Computed values

Calculations on the sixth transition state in the aqueous oxidation of the Ge-Si bond of Ge(OH)3-SiH3 (a cluster model of SiGe) by peracetic acid with HF (3 further explicit waters, etchant at 1 mol/L, its parts already together, multistep oxidation; at this point: H transfer) with ωB97M-V/SMD//B3LYP-D4 yield an intrinsic atomic orbital charge on the central Ge of 0.88 e and an intrinsic atomic orbital charge on the leaving Si of 1.07 e.